Computed values

* model ruthenium native oxide, disordered RuO₂ on Ru(0001), OH density 3.8 per nm², bis(ethylcyclopentadienyl)ruthenium adsorbed on a full inhibitor layer of butylphosphonic acid (bound by BuPO3H2 + OH* → PC4H10O3* + H2O; 3.8 per nm²), less one molecule per cell,, surface cell area 1.57 nm²: transition-state theory on rev-vdW-DF2//r²SCAN+rVV10 (remark: not checked against measurements; its electronic state is in doubt; one patch of a glass that a learned potential made; the reference layer relaxed to a lower form; with estimated vibrations) molecular desorption activation energy from the local Arrhenius slope at 250 °C 0.67 eV, log10 of the rate coefficient for molecular desorption in s⁻¹ at 150 °C 10.3, log10 of the rate coefficient for molecular desorption in s⁻¹ at 250 °C 11.8, log10 of the rate coefficient for molecular desorption in s⁻¹ at 350 °C 12.8
* clean TiSi₂(001) with the C54 structure, tris(acetylacetonato)ruthenium adsorbed, surface cell area 1.57 nm²: transition-state theory on rev-vdW-DF2//r²SCAN+rVV10 (remark: not checked against measurements; crowded by its periodic images; the adsorbed molecule has a nearly broken bond; the slab has a lower form) molecular desorption activation energy from the local Arrhenius slope at 250 °C 6.39 eV, log10 of the rate coefficient for molecular desorption in s⁻¹ at 150 °C -52.9, log10 of the rate coefficient for molecular desorption in s⁻¹ at 250 °C -38.4, log10 of the rate coefficient for molecular desorption in s⁻¹ at 350 °C -28.5, log10 of the rate coefficient for molecular desorption in s⁻¹ at 450 °C -21.4
* bare amorphous Al2O3, tricarbonyl(trimethylenemethane)ruthenium adsorbed, 1.11 nm² cell: transition-state theory on rev-vdW-DF2//r²SCAN+rVV10 (remark: this method missed its lab check on desorption; one patch of a glass that a learned potential made; the adsorbed molecule has a nearly broken bond) molecular desorption activation energy from the local Arrhenius slope at 250 °C 1.07 eV, log10 of the rate coefficient for molecular desorption in s⁻¹ at 150 °C 5.3, log10 of the rate coefficient for molecular desorption in s⁻¹ at 250 °C 7.8, log10 of the rate coefficient for molecular desorption in s⁻¹ at 350 °C 9.4, log10 of the rate coefficient for molecular desorption in s⁻¹ at 450 °C 10.6
* bare TiN(100) slab, Mo(CO)6 adsorbed on a full inhibitor layer of thiophene (bound by thiophene → C4H3S* + ½ H2; 3.9 per nm²), less one molecule per cell,, surface cell area 1.78 nm²: transition-state theory on optB88-vdW//r²SCAN+rVV10 (remark: not checked against measurements; with estimated vibrations) molecular desorption activation energy from the local Arrhenius slope at 250 °C 1.14 eV, log10 of the rate coefficient for molecular desorption in s⁻¹ at 150 °C 5.3, log10 of the rate coefficient for molecular desorption in s⁻¹ at 250 °C 7.9, log10 of the rate coefficient for molecular desorption in s⁻¹ at 350 °C 9.7
* clean amorphous HfO₂, tetrakis(dimethylamido)hafnium adsorbed on a full inhibitor layer of aniline (bound by aniline → C6H6N* + H*; 1.7 per nm²), less one molecule per cell,, surface cell area 1.19 nm²: transition-state theory on HSE06-D3(BJ)//r²SCAN+rVV10 (remark: not checked against measurements; one patch of a glass that a learned potential made; the reference layer relaxed to a lower form; with estimated vibrations) molecular desorption activation energy from the local Arrhenius slope at 250 °C 3.23 eV, log10 of the rate coefficient for molecular desorption in s⁻¹ at 150 °C -15.5, log10 of the rate coefficient for molecular desorption in s⁻¹ at 250 °C -8.1, log10 of the rate coefficient for molecular desorption in s⁻¹ at 350 °C -3.2
* bare Rh(111), tetrakis(dimethylamido)hafnium adsorbed on a full inhibitor layer of aniline (bound by aniline → C6H6N* + ½ H2; 3.0 per nm²), less one molecule per cell,, 0.99 nm² cell: transition-state theory on r²SCAN+rVV10 (remark: not checked against measurements; r2SCAN+rVV10's magnetism here may be an artefact; with estimated vibrations) molecular desorption activation energy from the local Arrhenius slope at 250 °C 1.50 eV, log10 of the frequency factor for molecular desorption in s⁻¹ at 250 °C 23.7, log10 of the rate coefficient for molecular desorption in s⁻¹ at 150 °C 5.8, log10 of the rate coefficient for molecular desorption in s⁻¹ at 250 °C 9.2, log10 of the rate coefficient for molecular desorption in s⁻¹ at 350 °C 11.5
* bare tungsten(110), HfCl4 adsorbed on a full inhibitor layer of butylsilane (bound by SiH3(nBu) → SiC4H11* + ½ H2; 4.7 per nm²), less one molecule per cell,, surface cell area 1.48 nm²: transition-state theory on optB88-vdW//r²SCAN+rVV10 (remark: not checked against measurements; the reference layer relaxed to a lower form; with estimated vibrations) molecular desorption activation energy from the local Arrhenius slope at 250 °C 0.74 eV, log10 of the rate coefficient for molecular desorption in s⁻¹ at 150 °C 7.6, log10 of the rate coefficient for molecular desorption in s⁻¹ at 250 °C 9.3, log10 of the rate coefficient for molecular desorption in s⁻¹ at 350 °C 10.5
* wurtzite CoO(0001) with 5.7 bridging OH per nm² (a model of cobalt's native oxide), carrying the product of Ru(EtCp)2 → C14H17Ru* + H* (by C-H scission, and then H2O leaves to the gas, taking the surface's OH with it), H2 adsorbed, surface cell area 1.40 nm²: transition-state theory on rev-vdW-DF2//r²SCAN+rVV10 (remark: not checked against measurements; the precursor's own reaction is doubtful; this method nearly closes the oxide's gap) molecular desorption activation energy from the local Arrhenius slope at 250 °C 0.01 eV, log10 of the rate coefficient for molecular desorption in s⁻¹ at 150 °C 12.6, log10 of the rate coefficient for molecular desorption in s⁻¹ at 250 °C 12.6, log10 of the rate coefficient for molecular desorption in s⁻¹ at 350 °C 12.6, log10 of the rate coefficient for molecular desorption in s⁻¹ at 450 °C 12.6